DFT results

| Formula | Symmetry | System | Functional | Remark | Substitution energy [eV] |
|---|---|---|---|---|---|
| In2GaP3 | P3m1 | substitutional germanium on the indium site (site 2 of 2), 1 in 8 | PW91 | doubtful: it includes the strain energy of another functional's geometry | 0.97 |